Calculated properties

| Formula | Space group | Case | Functional | Remark | Result |
|---|---|---|---|---|---|
| PdNi3Se6 | No. 146 | - | HSE12s | - | density of electronic states g(E) within roughly 0.4 eV on either side of the Fermi level 0.434 states/eV per atom |
| Ta2WMo2Si3 | No. 15 | - | HSE06 | - | density of electronic states g(E) within roughly 0.4 eV on either side of the Fermi level 0.359 states/eV per atom |
| TiMnRuAl | No. 216 | - | r2SCAN | doubtful | density of electronic states g(E) within roughly 0.4 eV on either side of the Fermi level 0.802 states/eV per atom; spin polarisation in the vicinity of the Fermi level -29.47 %; largest local magnetic moment (spin contribution) 3.568 Bohr magnetons |
| Ni2AgAl3 | P3m1 | Co substituting for Ni (6-fold site), 1 in 8 | SCAN | - | density of electronic states g(E) within roughly 0.4 eV on either side of the Fermi level 0.505 states/eV per atom |
| LaTi15Ni8 | No. 44 | - | r2SCAN | - | density of electronic states g(E) within roughly 0.4 eV on either side of the Fermi level 1.359 states/eV per atom |
| Zr2ZnGa | No. 69 | - | SOGGA | - | density of electronic states g(E) within roughly 0.4 eV on either side of the Fermi level 0.678 states/eV per atom |
| Zr5C3Sn2 | No. 2 | - | MS-PBEl | - | density of electronic states g(E) within roughly 0.4 eV on either side of the Fermi level 0.293 states/eV per atom |
| 2H-NbSe2 | - | point defect Mg_Nb, 1 in 8 | GFN1-xTB (tight binding) | doubtful: it relaxed to a cell whose proportions differ from the given one's by over 8% | density of electronic states g(E) within roughly 0.4 eV on either side of the Fermi level 1.005 states/eV per atom |
| Nb3Mo3CuAl | No. 146 | point defect Au_Cu, 1 in 4 | r2SCAN+SOC | - | density of electronic states g(E) within roughly 0.4 eV on either side of the Fermi level 1.005 states/eV per atom |
| Pd8As2P | No. 2 | point defect V_As^{0}, 33-atom cell | r2SCAN | - | density of electronic states g(E) within roughly 0.4 eV on either side of the Fermi level 0.399 states/eV per atom |
| SrLa2Ir6Si6 | Fmmm | - | BLYP | - | density of electronic states g(E) within roughly 0.4 eV on either side of the Fermi level 0.366 states/eV per atom |
| Ga5AlN3As3 | No. 157 | point defect Ge_As (next to 1 Al and 3 Ga), 1 in 9 | N12 | - | density of electronic states g(E) within roughly 0.4 eV on either side of the Fermi level 0.142 states/eV per atom |
| Y2Pt3AlGe4 | No. 115 | - | HSE06 | - | density of electronic states g(E) within roughly 0.4 eV on either side of the Fermi level 0.202 states/eV per atom |
| PdIn6 | P4/mmm | neutral In interstitial, 28-atom cell | r2SCAN+D3(BJ)-ATM+SOC | - | density of electronic states g(E) within roughly 0.4 eV on either side of the Fermi level 0.427 states/eV per atom |
| Nb2W4C3N3 | No. 156 | - | MS1 | - | density of electronic states g(E) within roughly 0.4 eV on either side of the Fermi level 0.256 states/eV per atom |
| NiAl7 | Fm-3m | neutral Ni vacancy, 64-atom cell | r2SCAN+rVV10 | doubtful | density of electronic states g(E) within roughly 0.4 eV on either side of the Fermi level 0.428 states/eV per atom |